Relaxed structures from a DFT study of a neutral N atom on C's site in H-covered diamond(111)

They can include metastable forms, forms that only their symmetry keeps from distorting, and reference structures, such as a clean host or a free molecule. Many lattices were held, and may come from another functional. Learned potentials proposed many of the starting structures, and made any amorphous part.

A slab (191 C, 32 H and 1 N atoms, net moment 1 μB), relaxed in r2SCAN+rVV10 with the first 48 atoms held:
224
Lattice="10.0618 0 0 -5.0309 8.7138 0 0 0 25" pbc="T T F"
H 1.258 0.726 6
H 3.773 0.726 6
H 6.289 0.726 6
H 8.804 0.726 6
H 0 2.905 6
H 2.515 2.905 6
H 5.031 2.905 6
H 7.546 2.905 6
H -1.258 5.083 6
H 1.258 5.083 6
H 3.773 5.083 6
H 6.289 5.083 6
H -2.515 7.261 6
H 0 7.261 6
H 2.515 7.261 6
H 5.031 7.261 6
C 1.258 0.726 7.08
C 3.773 0.726 7.08
C 6.289 0.726 7.08
C 8.804 0.726 7.08
C 0 2.905 7.08
C 2.515 2.905 7.08
C 5.031 2.905 7.08
C 7.546 2.905 7.08
C -1.258 5.083 7.08
C 1.258 5.083 7.08
C 3.773 5.083 7.08
C 6.289 5.083 7.08
C -2.515 7.261 7.08
C 0 7.261 7.08
C 2.515 7.261 7.08
C 5.031 7.261 7.08
C 0 0 7.594
C 2.515 0 7.594
C 5.031 0 7.594
C 7.546 0 7.594
C -1.258 2.179 7.594
C 1.258 2.179 7.594
C 3.773 2.179 7.594
C 6.289 2.179 7.594
C -2.515 4.357 7.594
C 0 4.357 7.594
C 2.515 4.357 7.594
C 5.031 4.357 7.594
C -3.773 6.535 7.594
C -1.258 6.535 7.594
C 1.258 6.535 7.594
C 3.773 6.535 7.594
C 0.001 0 9.135
C 2.517 0 9.135
C 5.033 0 9.135
C 7.548 0.001 9.136
C -1.256 2.179 9.135
C 1.259 2.179 9.135
C 3.775 2.179 9.135
C 6.291 2.179 9.135
C -2.514 4.357 9.135
C 0.001 4.358 9.135
C 2.517 4.358 9.135
C 5.033 4.358 9.135
C -3.772 6.536 9.135
C -1.256 6.536 9.135
C 1.259 6.536 9.136
C 3.775 6.536 9.136
C 0.001 1.453 9.649
C 2.517 1.453 9.649
C 5.033 1.453 9.649
C -1.257 3.632 9.65
C 1.259 3.632 9.649
C 3.775 3.632 9.649
C 6.291 3.632 9.65
C -2.514 5.809 9.65
C -3.772 7.988 9.649
C -1.256 7.988 9.649
C 7.548 1.453 9.651
C 0.002 5.81 9.651
C 2.517 5.81 9.651
C 5.033 5.81 9.651
C 1.26 7.988 9.651
C 3.775 7.988 9.65
C 0.003 1.454 11.191
C 2.519 1.454 11.19
C 5.036 1.454 11.191
C 7.55 1.454 11.194
C -1.255 3.632 11.193
C 1.261 3.633 11.191
C 3.777 3.633 11.191
C 6.293 3.632 11.193
C -2.512 5.809 11.193
C 0.004 5.811 11.194
C 2.519 5.811 11.194
C 5.035 5.811 11.194
C -3.77 7.988 11.191
C -1.254 7.988 11.191
C 1.262 7.989 11.194
C 3.777 7.989 11.194
C 1.261 0.727 11.703
C 3.778 0.727 11.703
C 6.293 0.727 11.708
C 8.808 0.728 11.708
C 0.002 2.907 11.704
C 2.519 2.907 11.703
C 5.037 2.907 11.704
C 7.55 2.906 11.709
C -1.254 5.085 11.709
C 1.262 5.084 11.708
C 3.777 5.084 11.708
C 6.292 5.084 11.709
C -2.511 7.261 11.704
C 0.004 7.263 11.708
C 2.52 7.263 11.708
C 5.035 7.263 11.708
C 1.261 0.727 13.241
C 3.781 0.727 13.241
C 0.003 2.908 13.243
C 2.521 2.909 13.241
C 5.039 2.908 13.243
C -2.51 7.261 13.243
C 2.521 7.264 13.25
C 6.294 0.728 13.251
C 8.811 0.728 13.251
C 7.552 2.906 13.253
C -1.251 5.085 13.253
C 1.264 5.085 13.251
C 3.779 5.085 13.251
C 6.294 5.085 13.253
C 0.006 7.264 13.251
C 5.037 7.264 13.251
C 1.258 2.184 13.746
C 3.785 2.184 13.746
C -2.509 8.709 13.746
C 0.007 0.003 13.764
C 5.036 0.003 13.764
C 7.553 0.002 13.763
C -1.249 2.18 13.764
C 6.292 2.18 13.764
C -2.509 4.359 13.766
C 0.008 4.357 13.764
C 2.522 4.358 13.764
C 5.035 4.357 13.764
C -3.766 6.54 13.764
C -1.252 6.54 13.764
C 1.264 6.537 13.763
C 3.779 6.537 13.763
C 0.011 0.005 15.309
C 2.522 0.027 15.28
C 5.034 0.005 15.309
C 7.554 0.003 15.303
C -1.241 2.181 15.307
C 1.285 2.169 15.28
C 3.758 2.168 15.28
C 6.286 2.181 15.307
C -2.508 4.359 15.305
C 0.012 4.351 15.307
C 2.522 4.355 15.309
C 5.033 4.351 15.307
C -3.761 6.546 15.307
C -1.255 6.546 15.307
C 1.265 6.538 15.303
C 3.781 6.538 15.303
N 2.522 1.455 15.674
C 0.031 1.448 15.829
C 5.014 1.448 15.829
C 7.553 1.454 15.815
C -1.248 3.632 15.818
C 1.283 3.616 15.829
C 3.762 3.616 15.829
C 6.293 3.632 15.818
C -2.508 5.815 15.818
C 0.008 5.812 15.815
C 2.523 5.811 15.817
C 5.038 5.812 15.815
C -3.76 8.014 15.829
C -1.257 8.014 15.829
C 1.264 7.991 15.817
C 3.782 7.991 15.817
C 0.02 1.457 17.385
C 5.026 1.457 17.385
C 7.554 1.456 17.357
C -1.249 3.633 17.364
C 1.27 3.622 17.385
C 3.776 3.622 17.385
C 6.296 3.633 17.364
C -2.508 5.813 17.364
C 0.007 5.812 17.357
C 2.523 5.811 17.362
C 5.039 5.812 17.357
C -3.758 8 17.385
C -1.258 8.001 17.385
C 1.265 7.991 17.362
C 3.782 7.991 17.362
C 6.3 0.732 17.847
C 8.808 0.732 17.847
C 7.554 2.907 17.848
C -1.25 5.086 17.848
C 1.262 5.087 17.847
C 3.785 5.087 17.847
C 6.296 5.086 17.848
C 0.007 7.26 17.847
C 2.523 7.264 17.849
C 5.039 7.26 17.847
C 2.523 1.455 17.931
C 0.006 2.909 17.861
C 5.041 2.908 17.861
C -2.508 7.262 17.861
C 1.231 0.709 17.991
C 3.814 0.709 17.991
C 2.523 2.947 17.991
H 6.31 0.732 18.952
H 8.795 0.732 18.952
H -0.005 2.914 18.968
H 5.049 2.914 18.968
H 7.553 2.903 18.954
H -1.247 5.088 18.954
H 1.254 5.097 18.952
H 3.791 5.097 18.952
H 6.292 5.088 18.954
H 0.011 7.249 18.952
H 5.033 7.249 18.952
H -2.509 7.25 18.968
H 2.522 7.264 18.955
H 0.961 0.554 19.063
H 4.082 0.554 19.063
H 2.522 3.257 19.063

A slab (191 C, 32 H and 1 N atoms, net moment 1 μB), relaxed in r2SCAN+rVV10 with the first 48 atoms held:
224
Lattice="10.0618 0 0 -5.0309 8.7138 0 0 0 25" pbc="T T F"
H 1.258 0.726 6
H 3.773 0.726 6
H 6.289 0.726 6
H 8.804 0.726 6
H 0 2.905 6
H 2.515 2.905 6
H 5.031 2.905 6
H 7.546 2.905 6
H -1.258 5.083 6
H 1.258 5.083 6
H 3.773 5.083 6
H 6.289 5.083 6
H -2.515 7.261 6
H 0 7.261 6
H 2.515 7.261 6
H 5.031 7.261 6
C 1.258 0.726 7.08
C 3.773 0.726 7.08
C 6.289 0.726 7.08
C 8.804 0.726 7.08
C 0 2.905 7.08
C 2.515 2.905 7.08
C 5.031 2.905 7.08
C 7.546 2.905 7.08
C -1.258 5.083 7.08
C 1.258 5.083 7.08
C 3.773 5.083 7.08
C 6.289 5.083 7.08
C -2.515 7.261 7.08
C 0 7.261 7.08
C 2.515 7.261 7.08
C 5.031 7.261 7.08
C 0 0 7.594
C 2.515 0 7.594
C 5.031 0 7.594
C 7.546 0 7.594
C -1.258 2.179 7.594
C 1.258 2.179 7.594
C 3.773 2.179 7.594
C 6.289 2.179 7.594
C -2.515 4.357 7.594
C 0 4.357 7.594
C 2.515 4.357 7.594
C 5.031 4.357 7.594
C -3.773 6.535 7.594
C -1.258 6.535 7.594
C 1.258 6.535 7.594
C 3.773 6.535 7.594
C 0 0.001 9.135
C 2.516 0.001 9.137
C 5.031 0.001 9.136
C 7.547 0.001 9.135
C -1.258 2.18 9.134
C 1.258 2.179 9.136
C 3.773 2.179 9.137
C 6.288 2.179 9.135
C -2.517 4.359 9.134
C 0 4.358 9.134
C 2.516 4.358 9.135
C 5.03 4.358 9.136
C -3.773 6.537 9.136
C -1.258 6.537 9.135
C 1.258 6.536 9.135
C 3.773 6.536 9.135
C 0 1.453 9.649
C 7.546 1.453 9.649
C -1.26 3.634 9.645
C 1.258 3.632 9.649
C 6.287 3.632 9.65
C -2.516 5.812 9.65
C 0 5.811 9.649
C 2.516 5.81 9.65
C 1.258 7.989 9.65
C 3.774 7.989 9.65
C 2.515 1.454 9.652
C 5.031 1.453 9.651
C 3.772 3.631 9.653
C 5.031 5.81 9.651
C -3.773 7.991 9.653
C -1.258 7.989 9.651
C -0.002 1.456 11.191
C 2.515 1.455 11.198
C 5.031 1.454 11.195
C 7.546 1.455 11.191
C -1.263 3.636 11.184
C 1.256 3.634 11.191
C 3.771 3.631 11.199
C 6.286 3.633 11.193
C -2.517 5.814 11.193
C 0 5.812 11.191
C 2.516 5.811 11.192
C 5.031 5.812 11.193
C -3.773 7.993 11.198
C -1.257 7.991 11.195
C 1.258 7.99 11.193
C 3.774 7.99 11.192
C 1.258 0.735 11.715
C 3.774 0.728 11.711
C 6.289 0.728 11.707
C 8.804 0.729 11.705
C -0.009 2.913 11.693
C 2.51 2.904 11.715
C 5.029 2.906 11.711
C 7.543 2.908 11.703
C -1.26 5.088 11.703
C 1.258 5.086 11.705
C 3.773 5.085 11.709
C 6.288 5.086 11.707
C -2.515 7.267 11.711
C 0.001 7.264 11.707
C 2.517 7.264 11.707
C 5.032 7.265 11.708
C 6.291 0.728 13.249
C 8.803 0.73 13.245
C -0.019 2.919 13.222
C 7.541 2.909 13.243
C -1.261 5.091 13.243
C 1.257 5.088 13.245
C 3.775 5.085 13.249
C 6.288 5.087 13.249
C 0.003 7.265 13.249
C 2.518 7.264 13.248
C 5.033 7.265 13.249
C 1.256 0.737 13.267
C 3.775 0.729 13.254
C 2.509 2.906 13.267
C 5.028 2.905 13.254
C -2.514 7.27 13.253
C 0.003 0.005 13.761
C 2.522 0.01 13.776
C 5.036 0.001 13.765
C 7.549 0.002 13.761
C 1.217 2.206 13.76
C 3.771 2.173 13.776
C 6.289 2.18 13.763
C 8.794 2.185 13.752
C -2.517 4.362 13.76
C -0.007 4.368 13.752
C 2.516 4.358 13.761
C 5.031 4.358 13.764
C -3.771 6.54 13.763
C -1.256 6.54 13.762
C 1.261 6.538 13.76
C 3.776 6.538 13.761
N 1.086 2.282 15.221
C 0.018 0.017 15.294
C 7.555 0.002 15.3
C 3.805 2.158 15.323
C 6.303 2.178 15.305
C 8.784 2.186 15.295
C 2.514 4.339 15.294
C -2.518 4.363 15.301
C -0.012 4.378 15.295
C 5.031 4.356 15.303
C -3.768 6.542 15.303
C -1.246 6.53 15.305
C 1.264 6.534 15.3
C 3.78 6.536 15.3
C -2.478 8.702 15.322
C 0.017 8.708 15.306
C 5.069 1.45 15.821
C -0.017 1.488 15.785
C 7.549 1.456 15.811
C -1.265 3.639 15.811
C 1.222 3.634 15.785
C 3.776 3.619 15.818
C 6.292 3.632 15.815
C -2.511 5.813 15.815
C 0.002 5.812 15.811
C 2.518 5.802 15.812
C 5.036 5.811 15.814
C -3.758 7.998 15.818
C -1.233 7.963 15.821
C 1.271 7.984 15.814
C 3.784 7.996 15.812
C 2.732 1.331 15.917
C 0.024 1.464 17.337
C 1.264 3.61 17.337
C 2.564 1.428 17.393
C 5.056 1.447 17.378
C 7.561 1.454 17.357
C -1.253 3.633 17.358
C 3.781 3.627 17.361
C 6.296 3.632 17.362
C -2.509 5.81 17.362
C 0.011 5.802 17.357
C 2.524 5.804 17.356
C 5.038 5.81 17.36
C -3.762 7.99 17.361
C -1.236 7.975 17.378
C 1.273 7.984 17.362
C 3.786 7.99 17.356
C 1.276 0.727 17.841
C 8.825 0.732 17.831
C 0.009 2.904 17.837
C 2.528 2.895 17.841
C 7.555 2.906 17.847
C -1.25 5.082 17.847
C 1.268 5.069 17.831
C 3.781 5.08 17.846
C 6.296 5.084 17.849
C 2.528 7.259 17.845
C 5.041 7.264 17.846
C 3.816 0.706 17.903
C 6.314 0.723 17.854
C 5.043 2.904 17.854
C 0.02 7.248 17.854
C -2.504 7.259 17.854
H 1.243 0.73 18.947
H 8.843 0.743 18.937
H 0.017 2.899 18.943
H 2.508 2.922 18.947
H 1.266 5.046 18.936
H 3.865 0.677 19.012
H 6.325 0.718 18.96
H 5.041 2.913 18.96
H 7.557 2.904 18.954
H -1.248 5.081 18.954
H 3.778 5.081 18.952
H 6.295 5.084 18.955
H 0.029 7.24 18.96
H -2.514 7.255 18.96
H 2.532 7.256 18.951
H 5.038 7.265 18.952

A slab (191 C, 32 H and 1 N atoms, net moment 1 μB), relaxed in r2SCAN+rVV10 with the first 48 atoms held:
224
Lattice="10.0618 0 0 -5.0309 8.7138 0 0 0 25" pbc="T T F"
H 1.258 0.726 6
H 3.773 0.726 6
H 6.289 0.726 6
H 8.804 0.726 6
H 0 2.905 6
H 2.515 2.905 6
H 5.031 2.905 6
H 7.546 2.905 6
H -1.258 5.083 6
H 1.258 5.083 6
H 3.773 5.083 6
H 6.289 5.083 6
H -2.515 7.261 6
H 0 7.261 6
H 2.515 7.261 6
H 5.031 7.261 6
C 1.258 0.726 7.08
C 3.773 0.726 7.08
C 6.289 0.726 7.08
C 8.804 0.726 7.08
C 0 2.905 7.08
C 2.515 2.905 7.08
C 5.031 2.905 7.08
C 7.546 2.905 7.08
C -1.258 5.083 7.08
C 1.258 5.083 7.08
C 3.773 5.083 7.08
C 6.289 5.083 7.08
C -2.515 7.261 7.08
C 0 7.261 7.08
C 2.515 7.261 7.08
C 5.031 7.261 7.08
C 0 0 7.594
C 2.515 0 7.594
C 5.031 0 7.594
C 7.546 0 7.594
C -1.258 2.179 7.594
C 1.258 2.179 7.594
C 3.773 2.179 7.594
C 6.289 2.179 7.594
C -2.515 4.357 7.594
C 0 4.357 7.594
C 2.515 4.357 7.594
C 5.031 4.357 7.594
C -3.773 6.535 7.594
C -1.258 6.535 7.594
C 1.258 6.535 7.594
C 3.773 6.535 7.594
C 5.032 0 9.133
C -1.255 2.176 9.138
C 3.789 2.188 9.115
C 6.293 2.179 9.132
C -2.515 4.357 9.135
C -0.002 4.355 9.135
C 2.516 4.357 9.133
C 5.034 4.361 9.132
C -3.774 6.539 9.138
C -1.26 6.535 9.135
C 1.256 6.534 9.135
C 3.771 6.534 9.135
C 2.514 8.712 9.135
C 5.029 8.713 9.138
C 2.517 0.005 9.151
C 1.262 2.177 9.151
C 2.555 1.475 9.649
C 5.041 1.454 9.642
C 7.546 1.45 9.65
C 1.257 3.628 9.649
C 3.779 3.638 9.642
C 6.29 3.631 9.649
C -0.003 5.807 9.649
C 2.513 5.808 9.649
C 5.029 5.81 9.65
C -1.26 7.988 9.649
C 1.255 7.986 9.649
C 0.001 1.444 9.661
C -1.258 3.628 9.651
C -2.518 5.81 9.651
C -3.779 7.992 9.661
C 3.768 7.985 9.65
N 2.691 1.553 11.112
C -0.031 1.429 11.208
C 7.533 1.448 11.194
C 5.053 1.454 11.188
C -1.258 3.626 11.193
C 1.26 3.609 11.184
C 3.786 3.648 11.188
C 6.292 3.632 11.192
C -2.52 5.811 11.193
C -0.006 5.805 11.19
C 2.51 5.804 11.191
C 5.021 5.799 11.194
C -3.809 7.972 11.208
C -1.275 8 11.184
C 1.251 7.985 11.191
C 3.757 7.978 11.193
C 6.288 0.725 11.705
C 8.768 0.721 11.709
C 3.793 0.757 11.678
C -0.002 2.889 11.709
C 2.552 2.905 11.678
C 5.039 2.909 11.705
C 7.544 2.901 11.707
C -1.262 5.08 11.706
C 1.256 5.072 11.705
C 3.772 5.083 11.705
C 6.285 5.082 11.707
C 5.009 7.233 11.709
C -2.53 7.268 11.709
C -0.01 7.265 11.705
C 2.504 7.254 11.706
C 1.046 0.604 11.793
C 3.753 0.733 13.231
C 6.279 0.723 13.247
C -0.006 2.897 13.247
C 2.512 2.883 13.231
C 5.028 2.902 13.247
C 7.541 2.901 13.249
C -1.263 5.079 13.247
C 1.251 5.075 13.245
C 3.766 5.076 13.247
C 6.283 5.08 13.249
C -2.525 7.259 13.247
C -0.01 7.259 13.245
C 2.505 7.255 13.249
C 1.217 0.703 13.257
C 8.785 0.718 13.255
C 5.015 7.248 13.255
C 1.246 2.164 13.752
C 3.767 2.174 13.756
C 6.283 2.175 13.761
C 8.795 2.172 13.763
C 2.508 4.345 13.751
C -0.007 4.35 13.76
C 5.025 4.353 13.761
C 7.541 4.353 13.761
C -1.266 6.532 13.76
C 1.249 6.53 13.759
C 3.762 6.526 13.765
C 6.279 6.53 13.763
C -2.533 8.71 13.752
C -0.014 8.713 13.751
C 2.502 8.708 13.765
C 5.003 8.697 13.788
C 1.25 2.171 15.297
C 3.765 2.173 15.298
C 6.281 2.174 15.301
C 8.796 2.173 15.303
C 2.507 4.347 15.296
C -0.007 4.351 15.3
C 5.024 4.352 15.301
C 7.54 4.353 15.302
C -1.266 6.531 15.3
C 1.249 6.53 15.3
C 3.762 6.527 15.305
C 6.281 6.53 15.303
C -2.526 8.71 15.297
C -0.013 8.711 15.296
C 2.504 8.708 15.305
C 5.011 8.702 15.315
C -0.01 1.445 15.815
C 2.507 1.447 15.81
C 5.022 1.448 15.811
C 7.538 1.447 15.815
C -1.265 3.626 15.814
C 1.25 3.623 15.81
C 3.766 3.625 15.811
C 6.282 3.626 15.813
C -2.523 5.805 15.814
C -0.008 5.804 15.812
C 2.506 5.801 15.812
C 5.023 5.804 15.815
C -3.784 7.982 15.815
C -1.268 7.984 15.81
C 1.246 7.983 15.812
C 3.759 7.979 15.824
C -0.008 1.447 17.362
C 2.507 1.447 17.358
C 5.023 1.447 17.358
C 7.538 1.447 17.362
C -1.265 3.626 17.361
C 1.25 3.624 17.358
C 3.765 3.625 17.358
C 6.281 3.626 17.36
C -2.523 5.804 17.361
C -0.008 5.804 17.359
C 2.506 5.802 17.359
C 5.023 5.804 17.362
C -3.781 7.982 17.362
C -1.267 7.983 17.358
C 1.247 7.982 17.359
C 3.761 7.98 17.367
C 1.25 0.721 17.847
C 3.765 0.721 17.846
C 6.28 0.721 17.847
C -0.007 2.899 17.848
C 2.508 2.899 17.846
C 5.023 2.899 17.846
C 7.539 2.9 17.848
C -1.265 5.078 17.848
C 1.249 5.076 17.846
C 3.765 5.077 17.847
C 6.281 5.078 17.848
C -2.523 7.257 17.848
C -0.01 7.257 17.846
C 2.503 7.254 17.85
C 8.795 0.721 17.85
C 5.022 7.255 17.85
H 1.251 0.721 18.954
H 3.764 0.721 18.952
H 6.276 0.72 18.953
H 8.794 0.723 18.957
H -0.007 2.901 18.954
H 2.506 2.898 18.952
H 5.021 2.898 18.953
H 7.537 2.9 18.955
H -1.266 5.078 18.954
H 1.247 5.075 18.953
H 3.762 5.075 18.953
H 6.28 5.077 18.955
H 2.495 7.249 18.956
H -2.522 7.256 18.954
H -0.012 7.256 18.953
H 5.024 7.253 18.957

A slab (191 C, 31 H and 1 N atoms), relaxed in r2SCAN+rVV10 with the first 48 atoms held:
223
Lattice="10.0618 0 0 -5.0309 8.7138 0 0 0 25" pbc="T T F"
H 1.258 0.726 6
H 3.773 0.726 6
H 6.289 0.726 6
H 8.804 0.726 6
H 0 2.905 6
H 2.515 2.905 6
H 5.031 2.905 6
H 7.546 2.905 6
H -1.258 5.083 6
H 1.258 5.083 6
H 3.773 5.083 6
H 6.289 5.083 6
H -2.515 7.261 6
H 0 7.261 6
H 2.515 7.261 6
H 5.031 7.261 6
C 1.258 0.726 7.08
C 3.773 0.726 7.08
C 6.289 0.726 7.08
C 8.804 0.726 7.08
C 0 2.905 7.08
C 2.515 2.905 7.08
C 5.031 2.905 7.08
C 7.546 2.905 7.08
C -1.258 5.083 7.08
C 1.258 5.083 7.08
C 3.773 5.083 7.08
C 6.289 5.083 7.08
C -2.515 7.261 7.08
C 0 7.261 7.08
C 2.515 7.261 7.08
C 5.031 7.261 7.08
C 0 0 7.594
C 2.515 0 7.594
C 5.031 0 7.594
C 7.546 0 7.594
C -1.258 2.179 7.594
C 1.258 2.179 7.594
C 3.773 2.179 7.594
C 6.289 2.179 7.594
C -2.515 4.357 7.594
C 0 4.357 7.594
C 2.515 4.357 7.594
C 5.031 4.357 7.594
C -3.773 6.535 7.594
C -1.258 6.535 7.594
C 1.258 6.535 7.594
C 3.773 6.535 7.594
C -0.001 0 9.135
C 2.515 0 9.135
C 5.031 0 9.135
C 7.546 0 9.135
C -1.258 2.178 9.135
C 1.257 2.178 9.135
C 3.773 2.178 9.135
C 6.288 2.178 9.135
C -2.516 4.357 9.135
C 0 4.357 9.135
C 2.515 4.357 9.135
C 5.031 4.357 9.135
C -3.774 6.535 9.136
C -1.258 6.535 9.136
C 1.257 6.536 9.135
C 3.773 6.535 9.135
C -0.001 1.452 9.65
C 2.515 1.452 9.65
C 5.031 1.452 9.65
C 7.546 1.452 9.65
C -1.258 3.631 9.65
C 1.257 3.631 9.65
C 3.773 3.631 9.65
C 6.288 3.631 9.65
C 0 5.809 9.65
C 2.515 5.809 9.65
C 5.031 5.809 9.65
C -3.774 7.987 9.65
C -1.258 7.987 9.65
C 1.257 7.988 9.65
C 3.773 7.987 9.65
C -2.516 5.809 9.65
C -0.001 1.452 11.192
C 2.515 1.452 11.192
C 5.03 1.452 11.193
C 7.546 1.452 11.193
C -1.259 3.631 11.193
C 1.257 3.631 11.192
C 3.772 3.631 11.192
C 6.288 3.631 11.193
C -2.516 5.809 11.193
C -0.001 5.809 11.193
C 2.514 5.809 11.192
C 5.03 5.809 11.193
C -3.774 7.987 11.193
C -1.259 7.987 11.193
C 1.257 7.988 11.193
C 3.772 7.987 11.193
C 1.257 0.726 11.707
C 3.772 0.726 11.706
C 6.288 0.726 11.707
C 8.803 0.726 11.707
C -0.001 2.905 11.706
C 2.515 2.904 11.706
C 5.03 2.904 11.706
C 7.546 2.904 11.707
C -1.259 5.083 11.707
C 1.256 5.083 11.706
C 3.772 5.083 11.706
C 6.288 5.083 11.707
C -2.517 7.261 11.707
C -0.001 7.261 11.707
C 2.514 7.261 11.707
C 5.03 7.261 11.707
C 1.256 0.726 13.247
C 3.772 0.726 13.247
C 6.287 0.726 13.248
C 8.802 0.726 13.248
C -0.002 2.904 13.247
C 2.514 2.904 13.246
C 5.03 2.904 13.247
C 7.545 2.904 13.249
C -1.259 5.083 13.249
C 1.256 5.083 13.247
C 3.772 5.083 13.247
C 6.287 5.083 13.249
C -2.517 7.261 13.249
C -0.002 7.261 13.249
C 2.514 7.261 13.248
C 5.029 7.261 13.249
C 2.514 0 13.761
C 5.029 0 13.761
C 7.545 -0.001 13.761
C 10.06 -0.001 13.761
C 1.256 2.178 13.759
C 3.772 2.178 13.759
C 6.287 2.178 13.761
C 8.802 2.178 13.761
C -0.002 4.356 13.761
C 2.514 4.357 13.758
C 5.029 4.357 13.761
C 7.545 4.357 13.762
C -1.259 6.535 13.762
C 1.256 6.535 13.761
C 3.771 6.535 13.761
C 6.287 6.535 13.762
C 2.513 0 15.301
C 5.029 0 15.302
C 7.544 -0.001 15.302
C 10.06 0 15.302
C 1.255 2.178 15.297
C 3.772 2.178 15.296
C 6.286 2.178 15.302
C 8.802 2.178 15.302
C -0.002 4.356 15.301
C 2.513 4.357 15.297
C 5.028 4.356 15.301
C 7.544 4.356 15.303
C -1.26 6.535 15.304
C 1.256 6.535 15.302
C 3.771 6.535 15.302
C 6.286 6.535 15.303
C -0.002 1.452 15.813
C 2.513 1.455 15.808
C 5.028 1.452 15.813
C 7.544 1.452 15.814
C -1.258 3.63 15.815
C 1.258 3.629 15.808
C 3.769 3.629 15.808
C 6.285 3.63 15.815
C -2.518 5.809 15.815
C -0.001 5.808 15.815
C 2.513 5.809 15.813
C 5.028 5.808 15.815
C -3.775 7.988 15.815
C -1.26 7.989 15.815
C 1.255 7.987 15.814
C 3.771 7.987 15.814
C 0 1.453 17.36
C 2.514 1.482 17.352
C 5.027 1.453 17.36
C 7.544 1.452 17.361
C -1.253 3.631 17.362
C 1.282 3.615 17.352
C 3.745 3.615 17.352
C 6.279 3.631 17.362
C -2.518 5.809 17.361
C 0.001 5.803 17.362
C 2.513 5.807 17.36
C 5.025 5.803 17.362
C -3.772 7.993 17.362
C -1.264 7.993 17.362
C 1.255 7.987 17.361
C 3.771 7.987 17.361
C 6.285 0.727 17.849
C 8.803 0.727 17.849
N 2.514 2.904 17.834
C -1.258 5.081 17.849
C 6.284 5.082 17.85
C -2.518 7.263 17.85
C 2.513 7.26 17.849
C 1.26 0.742 17.85
C 3.766 0.742 17.851
C 0.015 2.9 17.85
C 5.012 2.9 17.85
C 7.544 2.903 17.85
C 1.268 5.07 17.85
C 3.759 5.071 17.85
C -0.001 7.262 17.85
C 5.027 7.262 17.851
H 6.284 0.727 18.955
H 8.805 0.727 18.955
H 1.271 0.754 18.955
H 3.756 0.754 18.955
H 0.031 2.903 18.954
H 4.996 2.903 18.954
H 7.544 2.903 18.956
H -1.258 5.081 18.956
H 1.273 5.056 18.954
H 3.754 5.056 18.955
H 6.285 5.082 18.956
H -2.518 7.263 18.956
H 0 7.262 18.957
H 2.513 7.259 18.955
H 5.027 7.262 18.957
